DFT results

crystal; case; theory; remark; result
nonpolar o-phase (Pbcn) HfO2 (011) film with 3 layers of metal ions and vacuum on both sides; Miller indices referred to a 4.9 × 5.7 × 5.2 Å cell, clean surface; r²SCAN+rVV10; "not checked against measurements; the film left that phase as it relaxed, and what it became depends on the search"; "mean Bader charge of the cations in cation layer 1, counted inward from the surface and averaged over the two faces 2.54 e; mean Bader charge of the cations in cation layer 2, counted inward from the surface and averaged over the two faces 2.61 e"
free-standing (010) slab of polar orthorhombic (Pca21) ZrO2 with 6 cation layers; c-axis polarization, substitution of 2 F for one O on both sides of the slab (1 per side, cell area 27 Å²); r²SCAN+rVV10; not checked against measurements; "mean Bader charge of the cations in cation layer 1, counted inward from the surface and averaged over the two faces 2.68 e; mean Bader charge of the cations in cation layer 2, counted inward from the surface and averaged over the two faces 2.67 e; mean Bader charge of the cations in cation layer 3, counted inward from the surface and averaged over the two faces 2.68 e"
slab model of the monoclinic Hf0.5Zr0.5O2 (110) surface (P21/c, free-standing, 8 cation layers); Hf/Zr alternating plane by plane, 1×2 in-plane cell, unpassivated; r²SCAN+rVV10; not checked against measurements; "average net cation charge from Bader analysis in cation layer 1, counted from the termination with the higher vacuum level 2.59 e; average net cation charge from Bader analysis in cation layer 2, counted from the termination with the higher vacuum level 2.64 e; average net cation charge from Bader analysis in cation layer 3, counted from the termination with the higher vacuum level 2.66 e; average net cation charge from Bader analysis in cation layer 4, counted from the termination with the higher vacuum level 2.66 e; average net cation charge from Bader analysis in cation layer 5, counted from the termination with the higher vacuum level 2.66 e; average net cation charge from Bader analysis in cation layer 6, counted from the termination with the higher vacuum level 2.66 e"